Calculated properties

Within PET-OMat-S (machine-learned potential), cubic ScHfMo4 (F-43m) is found to have a volume of 18.1 Å³ per atom.
FeCoNi2 (P4/mmm) was studied in WC, where its magnetic moment equals 1.38 μB per atom.
Within DFT (r2SCAN), LaZr2CoIr (Cmcm) is found to have a density of states within about 0.2 eV of the Fermi level of 0.707 states/eV per atom.
orthorhombic LiO8 (F222) was studied in DFT-PBEsol, where its volume equals 10.2 Å³ per atom.